At the r2SCAN shifted to the HSE06 gap level, RbKTi4(PO4)6 [R-3] shows a refractive index perpendicular to the c axis at 589 nm of 1.86 and an index of refraction for c-polarized light (589 nm) of 1.89.
At the r2SCAN+rVV10 shifted to the HSE06 gap level, Cs2SrPa2S7 [I4/mmm] shows a refractive index perpendicular to the c axis at 589 nm of 2.65 and an index of refraction for c-polarized light (589 nm) of 2.67.
According to r2SCAN shifted to the HSE06 gap, AgP3O9 [C2221] has a refractive index at 589 nm for light polarized along a of 1.04, a n$_b$(589 nm) of 1.22 and an index of refraction for c-polarized light (589 nm) of 2.90.
At the r2SCAN shifted to the HSE06 gap level, TlPb$_2$AlF$_8$ (thallium lead aluminum fluoride) [P$\bar{1}$] shows a refractive index at 589 nm in a direction 30° from the a axis of 1.75, a refractive index n at 31° from [010] (λ = 589 nm) of 1.77 and a n at 589 nm along the indicatrix axis 34° from the crystallographic c axis of 1.79.
According to r2SCAN shifted to the HSE06 gap, Dy$_5$Tc$_2$O$_{12}$ (dysprosium technetium oxide) [C2/m] has a refractive index n at 5° from [010] (λ = 589 nm) of 1.88, a n at 589 nm along the indicatrix axis 23° from the crystallographic c axis of 2.10 and a refractive index at 589 nm in a direction 40° from the a axis of 2.25.
According to r2SCAN+rVV10 shifted to the HSE06 gap, BaLaCuSeS2 [Cmcm] has a refractive index at 589 nm for light polarized along a of 2.64, a n$_b$(589 nm) of 2.52 and an index of refraction for c-polarized light (589 nm) of 2.63.
At the r2SCAN shifted to the HSE06 gap level, Ag$_2$CuRhF$_6$ (silver copper rhodium fluoride) [P2$_1$/c] shows a refractive index (589 nm, nearly ⊥ ab plane) of 4.81, a refractive index at 589 nm in a direction 6° from the a axis of 4.80 and a n$_b$(589 nm) of 4.88.
According to r2SCAN+rVV10 shifted to the HSE06 gap, EuPSe3 [P21/c] has a n$_b$(589 nm) of 2.85, a n at 589 nm along the indicatrix axis 60° from the crystallographic c axis of 2.87 and a refractive index at 589 nm in a direction 26° from the a axis of 2.92.